Computed values

Crystal & Space group & Functional & Result \\
\hline
rhombohedral Br$_6$Li$_2$Ti & R-3 & r2SCAN with spin-orbit coupling & Rashba character of the spin texture around the conduction band minimum in r²SCAN 0.00 %; valley splitting at the valence band maximum (r2SCAN) 0.000 meV \\
tetragonal As$_2$Ga$_3$LiTe$_2$ & P-4m2 & r2SCAN with spin-orbit coupling & Rashba character of the spin texture around the conduction band minimum in r²SCAN 97 %; r²SCAN single-axis weight of the spin polarisation at the bottom of the conduction band 67 %; r2SCAN overall share of conduction-band-edge spins along a single axis 50 %; valley splitting at the valence band maximum (r2SCAN) 0.000 meV \\
tetragonal MgGeP$_2$ (magnesium germanium diphosphide) & I-42d & r2SCAN with spin-orbit coupling & Rashba character of the spin texture around the conduction band minimum in r²SCAN 0.00 %; r²SCAN single-axis weight of the spin polarisation at the bottom of the conduction band 50 %; r2SCAN overall share of conduction-band-edge spins along a single axis 50 %; valley splitting at the valence band maximum (r2SCAN) 0.000 meV \\
pyrochlore bismuth tin oxide & Fd-3m & r2SCAN with spin-orbit coupling & Rashba character of the spin texture around the conduction band minimum in r²SCAN 0.00 %; valley splitting at the valence band maximum (r2SCAN) 0.000 meV \\
Rb2Pb2O3 & I213 & r2SCAN with spin-orbit coupling & Rashba character of the spin texture around the conduction band minimum in r²SCAN 0.00 %; r²SCAN single-axis weight of the spin polarisation at the bottom of the conduction band 33 %; r2SCAN overall share of conduction-band-edge spins along a single axis 33 %; valley splitting at the valence band maximum (r2SCAN) 0.000 meV \\